Simulation summary

BaSr4Nb4O15 [P3m1]
functional: MACE-MPA-0 (machine-learned potential)
formation energy from the elements: -3.0 eV per atom